First-principles data

LaMg2Pt [Cmcm]; r2SCAN; nearest neighbours (Mg–Pt): 2.79 Å; nearest neighbours (La–Pt): 2.99 Å
Ni4MgLa2Sb3 [P-4m2, no. 115]; r2SCAN; nearest neighbours (Ni–Sb): 2.50 Å; nearest neighbours (Mg–Ni): 2.57 Å; nearest neighbours (La–Ni): 3.29 Å
PuK2Cl6 [C2/m, no. 12]; r2SCAN+U; nearest neighbours (Pu–Cl): 2.60 Å; nearest neighbours (K–Cl): 3.14 Å
C15H14O2 [P-1, no. 2]; r2SCAN+rVV10; nearest neighbours (C–H): 1.08 Å; nearest neighbours (C–O): 1.21 Å; nearest neighbours (C–C): 1.38 Å
InMnY4 [C2/m, no. 12]; r2SCAN; nearest neighbours (Mn–Mn): 2.44 Å; nearest neighbours (Y–Mn): 2.88 Å; nearest neighbours (Y–In): 3.20 Å
PtPdNiCr [I-4m2, no. 119]; r2SCAN; nearest neighbours (Cr–Pd): 2.66 Å; nearest neighbours (Cr–Pt): 2.66 Å; nearest neighbours (Ni–Pd): 2.66 Å
AuPtY [Cmcm, no. 63]; r2SCAN; nearest neighbours (Pt–Pt): 2.67 Å; nearest neighbours (Pt–Au): 2.77 Å; nearest neighbours (Y–Pt): 2.88 Å
Sc2GaAlC [P4/mmm]; r2SCAN; nearest neighbours (Al–C): 1.96 Å; nearest neighbours (Sc–C): 2.26 Å; nearest neighbours (Sc–Ga): 2.99 Å
V2MnLi2S6 [C2/m, no. 12]; r2SCAN; nearest neighbours (V–S): 2.35 Å; nearest neighbours (Mn–S): 2.37 Å; nearest neighbours (Li–S): 2.55 Å
SrPtBr6 [C2/c]; r2SCAN+rVV10; nearest neighbours (Pt–Br): 2.48 Å; nearest neighbours (Sr–Br): 3.13 Å
TlRu(PO4)2 [R-3]; r2SCAN; nearest neighbours (P–O): 1.49 Å; nearest neighbours (Ru–O): 1.93 Å; nearest neighbours (Tl–O): 2.98 Å
C36H44 [P-1, no. 2]; r2SCAN+rVV10; nearest neighbours (C–H): 1.08 Å; nearest neighbours (C–C): 1.36 Å
Al2NiFe [P4/mmm, no. 123]; r2SCAN; nearest neighbours (Fe–Al): 2.49 Å; nearest neighbours (Ni–Al): 2.49 Å
Al2RaS4 [Cccm, no. 66]; r2SCAN+rVV10; nearest neighbours (Al–S): 2.24 Å; nearest neighbours (Ra–S): 3.33 Å
MnCuSb2Se5 [Cmc21, no. 36]; r2SCAN+rVV10; nearest neighbours (Cu–Se): 2.37 Å; nearest neighbours (Mn–Se): 2.55 Å; nearest neighbours (Sb–Se): 2.62 Å
Au3SbTe [R3m]; r2SCAN+rVV10; nearest neighbours (Au–Sb): 2.55 Å; nearest neighbours (Au–Te): 2.60 Å